Computed values

a-InGaZnO4 cooled at a rate of 3 × 10¹² K/s, In atom (neighbours O at 2.09, 2.12, 2.14, 2.19, 2.21 and 2.47 Å; nearest metal Zn at 2.80 Å), pristine structure from quench run 6
functional: LAK ΔSCF on r²SCAN geometries
remark: not checked against measurements; a learned potential made the glass
core-level In 3d binding-energy shift (relative to its element's mean in the defect-free film): -0.27 eV

beta-Ga2O3 (C2/m), In on Ga's site next to interstitial O, charge -2, on the O site with 3 Ga at 1.84 to 1.94 Å and the Ga site with 6 O at 1.94 to 2.07 Å, atom: In with 7 O at 2.12 to 2.28 Å, part of the defect
functional: r²SCAN ΔSCF
remark: such values missed their lab check, which had only other elements
core-level In 3d binding-energy shift (relative to In on Ga's site at charge 0): -0.85 eV
initial-state part of the In 3d shift (relative to In on Ga's site at charge 0): -0.81 eV
final-state (screening) part of the In 3d shift (relative to In on Ga's site at charge 0): -0.04 eV

amorphous In-Zn-O with In:Zn = 1:3, In atom (with a share of the trapped electrons; neighbours O at 2.11, 2.31, 2.34 and 2.34 Å; nearest metal Zn at 2.61 Å; 2.2 Å from the defect) at an O vacancy holding one H (charge -1; as H on metal; the missing O was bonded to 1 In and 3 Zn; nearest metals Zn at 1.9 Å, Zn at 2.1 Å, Zn at 2.1 Å, In at 2.2 Å and Zn at 3.1 Å)
functional: r²SCAN ΔSCF
remark: not checked against measurements; a learned potential made the glass; it may ionize in a larger cell; metals trap two of the electrons, and in HSE06 such forms are almost never as stable as charge +1; without the cell's charged background, about 0.2 eV higher per unit of positive charge
core-level In 3d binding-energy shift (relative to its element's mean in the defect-free film): -0.29 eV

amorphous mixed oxide of indium, gallium and zinc in the atomic proportions 3:2:1, In atom (neighbours O at 2.03, 2.07, 2.20 and 2.21 Å; H at 1.86 Å; nearest metal Ga at 3.10 Å; 1.86 Å from the defect) at interstitial H (charge -1; as H on metal; nearest metals In at 1.9 Å, In at 2.2 Å, In at 2.7 Å, In at 2.8 Å and Ga at 2.9 Å)
functional: HSE06 ΔSCF on r²SCAN geometries
remark: not checked against measurements; a learned potential made the glass; usually not the lowest form at this charge; without the cell's charged background, about 0.2 eV higher per unit of positive charge
core-level In 3d binding-energy shift (relative to its element's mean in the defect-free film): -0.13 eV

amorphous mixed oxide of indium, gallium and zinc in the atomic proportions 2:1:2, In atom (with a share of the trapped electrons; neighbours O at 2.12, 2.22 and 2.29 Å; nearest metal Ga at 2.73 Å; 1.62 Å from the defect) at an O vacancy holding one H (charge -1; as H on metal; the missing O was bonded to 2 In and 1 Ga; nearest metals Ga at 1.6 Å, In at 1.6 Å, In at 2.8 Å, Ga at 3.2 Å and Zn at 3.5 Å)
functional: LAK ΔSCF on r²SCAN geometries
remark: not checked against measurements; a learned potential made the glass; it may ionize in a larger cell; metals trap two of the electrons, and in HSE06 such forms are almost never as stable as charge +1; without the cell's charged background, about 0.2 eV higher per unit of positive charge
core-level In 3d binding-energy shift (relative to its element's mean in the defect-free film): -0.28 eV

amorphous In2O3 (a-In2O3), In atom (neighbours O at 2.09, 2.11, 2.17, 2.25, 2.30 and 2.37 Å; nearest metal In at 3.21 Å), pristine structure from quench run 5
functional: r²SCAN ΔSCF
remark: not checked against measurements; a learned potential made the glass
core-level In 3d binding-energy shift (relative to its element's mean in the defect-free film): -0.13 eV

amorphous In-Zn-O with In:Zn = 1:5, In atom (neighbours O at 2.17, 2.18, 2.18, 2.20, 2.22 and 2.29 Å; nearest metal Zn at 3.15 Å), pristine structure from quench run 4
functional: r²SCAN ΔSCF
remark: not checked against measurements; a learned potential made the glass
core-level In 3d binding-energy shift (relative to its element's mean in the defect-free film): -0.26 eV

amorphous mixed oxide of indium, gallium and zinc in the atomic proportions 10:1:1, In atom (neighbours O at 2.05, 2.09, 2.11, 2.16 and 2.24 Å; nearest metal In at 3.13 Å; 3.68 Å from the defect) at an O vacancy (charge +2; the missing O was bonded to 3 In and 1 Ga; nearest metals Ga at 2.0 Å, In at 2.3 Å, In at 2.4 Å, In at 2.9 Å and In at 3.5 Å)
functional: LAK ΔSCF on r²SCAN geometries
remark: not checked against measurements; a learned potential made the glass; includes a lasting rearrangement of the glass; without the cell's charged background, about 0.2 eV higher per unit of positive charge
core-level In 3d binding-energy shift (relative to its element's mean in the defect-free film): -0.02 eV

overlayer of Al2O3 on (001)-oriented In0.5Ga0.5As terminated by arsenic atoms, In atom (bonded to 1 H at 2.11 Å and 3 As at 2.56 to 2.58 Å; bonded to the added H; 8.0 Å into the In0.5Ga0.5As from the interface) at interstitial H (charge +1; 9.0 Å into the In0.5Ga0.5As from the interface) in a stack
functional: HSE06 ΔSCF
remark: atoms' shifts narrowly missed their lab check; one small model of the interface; the alloy is an ordered stand-in
core-level In 3d binding-energy shift (relative to the same atom without the defect): 0.77 eV

amorphous In-Ga-O with In:Ga = 1:5, In atom (with a share of the trapped electrons; neighbours O at 2.14, 2.20 and 2.22 Å; nearest metal Ga at 2.70 Å; 2.21 Å from the defect) at an O vacancy holding one H (charge -1; as H on metal; the missing O was bonded to 1 In and 2 Ga; nearest metals Ga at 1.6 Å, Ga at 2.0 Å, In at 2.2 Å, Ga at 3.3 Å and Ga at 3.3 Å)
functional: HSE06 ΔSCF on r²SCAN geometries
remark: not checked against measurements; a learned potential made the glass; metals trap two of the electrons, and in HSE06 such forms are almost never as stable as charge +1; without the cell's charged background, about 0.2 eV higher per unit of positive charge
core-level In 3d binding-energy shift (relative to its element's mean in the defect-free film): -0.43 eV

amorphous In-Ga-Zn oxide (In:Ga:Zn = 5:1:6), In atom (neighbours O at 2.09, 2.11, 2.25 and 2.26 Å; H at 1.82 Å; nearest metal Zn at 2.86 Å; 1.82 Å from the defect) at an O vacancy with one H 2.4 Å away (charge -1; as H on metal; the missing O was bonded to 1 In and 2 Zn; the metals nearest to the vacant site are Zn at 1.5 Å, Zn at 1.6 Å, In at 2.4 Å, Zn at 2.8 Å and Zn at 2.9 Å)
functional: LAK ΔSCF on r²SCAN geometries
remark: not checked against measurements; a learned potential made the glass; it may ionize in a larger cell; metals trap two of the electrons, and in HSE06 such forms are almost never as stable as charge +1; without the cell's charged background, about 0.2 eV higher per unit of positive charge
core-level In 3d binding-energy shift (relative to its element's mean in the defect-free film): 0.06 eV

amorphous mixed oxide of indium, gallium and zinc in the atomic proportions 3:1:1, In atom (neighbours O at 2.11, 2.15, 2.29, 2.34 and 2.60 Å; H at 1.94 Å; nearest metal Ga at 3.38 Å; 1.94 Å from the defect) at an O vacancy holding two H (charge 0; as two H on metals; the missing O was bonded to 4 In; nearest metals In at 2.1 Å, In at 2.2 Å, In at 2.4 Å, In at 2.6 Å and In at 3.8 Å)
functional: LAK ΔSCF on r²SCAN geometries
remark: not checked against measurements; a learned potential made the glass; the structure isn't a minimum in HSE06
core-level In 3d binding-energy shift (relative to its element's mean in the defect-free film): 0.53 eV

amorphous In-Zn-O with In:Zn = 1:2, In atom (neighbours O at 2.05, 2.13, 2.14, 2.17 and 2.26 Å; nearest metal Zn at 3.18 Å; 2.47 Å from the defect) at interstitial H (charge +1; as a hydroxyl; nearest metals In at 2.5 Å, In at 2.5 Å, In at 2.6 Å, In at 2.7 Å and In at 3.5 Å)
functional: r²SCAN ΔSCF
remark: not checked against measurements; a learned potential made the glass; includes a lasting rearrangement of the glass; without the cell's charged background, about 0.2 eV higher per unit of positive charge
core-level In 3d binding-energy shift (relative to its element's mean in the defect-free film): 0.19 eV

amorphous In-Ga-O with In:Ga = 3:1, In atom (neighbours O at 2.10, 2.13, 2.14, 2.22 and 2.24 Å; H at 1.97 Å; nearest metal In at 3.15 Å; 1.97 Å from the defect) at an O vacancy holding one H (charge +1; as H on metal; the missing O was bonded to 3 In; nearest metals In at 2.2 Å, In at 2.5 Å, In at 2.6 Å, In at 2.8 Å and Ga at 3.0 Å)
functional: r²SCAN ΔSCF
remark: not checked against measurements; a learned potential made the glass; without the cell's charged background, about 0.2 eV higher per unit of positive charge
core-level In 3d binding-energy shift (relative to its element's mean in the defect-free film): -0.14 eV

amorphous In-Ga-Zn oxide (In:Ga:Zn = 4:1:1), In atom (neighbours O at 2.07, 2.15, 2.18 and 2.19 Å; H at 1.82 Å; nearest metal Zn at 2.88 Å; 1.82 Å from the defect) at an O vacancy holding one H (charge -1; as H on metal; the missing O was bonded to 3 In; nearest metals In at 1.4 Å, In at 2.2 Å, In at 2.6 Å, In at 3.6 Å and Ga at 3.8 Å)
functional: LAK ΔSCF on r²SCAN geometries
remark: not checked against measurements; a learned potential made the glass; metals trap two of the electrons, and in HSE06 such forms are almost never as stable as charge +1; includes a lasting rearrangement of the glass; without the cell's charged background, about 0.2 eV higher per unit of positive charge
core-level In 3d binding-energy shift (relative to its element's mean in the defect-free film): -0.20 eV

amorphous mixed oxide of indium, gallium and zinc in the atomic proportions 2:3:1, In atom (neighbours O at 2.06, 2.19, 2.21 and 2.39 Å; H at 1.77 Å; nearest metal Zn at 3.18 Å; 1.72 Å from the defect) at an O vacancy holding one H (charge +1; as H on metal; the missing O was bonded to 1 In, 1 Ga and 1 Zn; nearest metals In at 1.7 Å, Zn at 2.1 Å, Ga at 2.4 Å, In at 3.2 Å and In at 3.4 Å)
functional: r²SCAN ΔSCF
remark: not checked against measurements; a learned potential made the glass; includes a lasting rearrangement of the glass; without the cell's charged background, about 0.2 eV higher per unit of positive charge
core-level In 3d binding-energy shift (relative to its element's mean in the defect-free film): 0.34 eV

amorphous In-Zn-O with In:Zn = 2:1, In atom (neighbours O at 2.09, 2.09, 2.18, 2.19, 2.27 and 2.55 Å; nearest metal In at 3.28 Å), pristine structure from quench run 7
functional: HSE06 ΔSCF on r²SCAN geometries
remark: not checked against measurements; a learned potential made the glass
core-level In 3d binding-energy shift (relative to its element's mean in the defect-free film): -0.08 eV

amorphous SiO2 on amorphous InGaZnO4 (model 2), In atom (bonded to 5 O at 2.09 to 2.36 Å and 1 H at 2.12 Å; bonded to the added H; 0.4 Å into the amorphous InGaZnO4 from the interface) at an O vacancy with added H (charge +1; 1.0 Å into the amorphous InGaZnO4 from the interface) in a stack
functional: r²SCAN ΔSCF on HSE06 geometries
remark: atoms' shifts narrowly missed their lab check; one small model of the interface; includes a wider rearrangement of the stack
core-level In 3d binding-energy shift (relative to the mean line inside the amorphous InGaZnO4 without the defect): 0.97 eV

amorphous mixed oxide of indium, gallium and zinc in the atomic proportions 1:3:6, In atom (neighbours O at 2.06, 2.07, 2.15, 2.17 and 2.62 Å; nearest metal Ga at 2.93 Å; 2.51 Å from the defect) at an O vacancy (charge +2; the missing O was bonded to 1 In, 1 Ga and 2 Zn; nearest metals Ga at 2.2 Å, Zn at 2.2 Å, Zn at 2.3 Å, In at 2.5 Å and Zn at 2.9 Å)
functional: LAK ΔSCF on r²SCAN geometries
remark: not checked against measurements; a learned potential made the glass; without the cell's charged background, about 0.2 eV higher per unit of positive charge
core-level In 3d binding-energy shift (relative to its element's mean in the defect-free film): 0.69 eV

amorphous mixed oxide of indium, gallium and zinc in the atomic proportions 1:2:1, In atom (with a share of the trapped electrons; neighbours O at 2.08, 2.19, 2.31 and 2.38 Å; nearest metal Ga at 2.71 Å; 3.11 Å from the defect) at an O vacancy holding one H (charge -1; as H on metal; the missing O was bonded to 1 In and 2 Ga; nearest metals Ga at 1.9 Å, In at 2.0 Å, Ga at 2.5 Å, Zn at 2.7 Å and In at 3.1 Å)
functional: HSE06 ΔSCF on r²SCAN geometries
remark: not checked against measurements; a learned potential made the glass; metals trap two of the electrons, and in HSE06 such forms are almost never as stable as charge +1; includes a lasting rearrangement of the glass; without the cell's charged background, about 0.2 eV higher per unit of positive charge
core-level In 3d binding-energy shift (relative to its element's mean in the defect-free film): -0.31 eV

amorphous mixed oxide of indium, gallium and zinc in the atomic proportions 5:1:3, In atom (with a share of the trapped electrons; neighbours O at 2.08, 2.12, 2.17 and 2.59 Å; nearest metal In at 3.03 Å; 1.7 Å from the defect) at an O vacancy (charge 0; the missing O was bonded to 2 In, 1 Ga and 1 Zn; nearest metals In at 1.7 Å, In at 1.9 Å, Zn at 2.6 Å, Ga at 3.2 Å and Ga at 3.3 Å)
functional: r²SCAN ΔSCF
remark: not checked against measurements; a learned potential made the glass
core-level In 3d binding-energy shift (relative to its element's mean in the defect-free film): -0.26 eV

amorphous In-Ga-Zn oxide (In:Ga:Zn = 2:1:3), In atom (neighbours O at 2.06, 2.09, 2.21, 2.36 and 2.41 Å; H at 1.86 Å; nearest metal Zn at 3.11 Å; 1.86 Å from the defect) at interstitial H (charge -1; as H on metal; nearest metals In at 1.9 Å, In at 2.5 Å, In at 2.5 Å, Zn at 2.5 Å and Ga at 2.7 Å)
functional: HSE06 ΔSCF on r²SCAN geometries
remark: not checked against measurements; a learned potential made the glass; usually not the lowest form at this charge; without the cell's charged background, about 0.2 eV higher per unit of positive charge
core-level In 3d binding-energy shift (relative to its element's mean in the defect-free film): -0.28 eV

amorphous In-Ga-O with In:Ga = 2:1, In atom (with a share of the trapped electrons; neighbours O at 2.10, 2.18 and 2.40 Å; H at 2.11 Å; nearest metal In at 2.82 Å; 1.4 Å from the defect) at an O vacancy with one H 2.6 Å away (charge -1; as H on metal; the missing O was bonded to 2 In and 1 Ga; the metals nearest to the vacant site are In at 1.4 Å, In at 1.9 Å, Ga at 2.2 Å, In at 3.4 Å and In at 3.4 Å)
functional: r²SCAN ΔSCF
remark: not checked against measurements; a learned potential made the glass; metals trap two of the electrons, and in HSE06 such forms are almost never as stable as charge +1; without the cell's charged background, about 0.2 eV higher per unit of positive charge
core-level In 3d binding-energy shift (relative to its element's mean in the defect-free film): -0.17 eV

amorphous Al2O3/amorphous In3GaZn2O8 heterostructure, In atom (bonded to 5 O at 2.07 to 2.44 Å; 5.2 Å from the defect's centre; 0.6 Å into the amorphous Al2O3 from the interface) at an O vacancy with added H (charge +3; 0.9 Å into the amorphous In3GaZn2O8 from the interface) in a stack
functional: r²SCAN ΔSCF on HSE06 geometries
remark: atoms' shifts narrowly missed their lab check; one small model of the interface; includes a wider rearrangement of the stack; atoms move off their sites; the passivant doesn't stay bonded at the defect
core-level In 3d binding-energy shift (relative to the same atom without the defect): 0.99 eV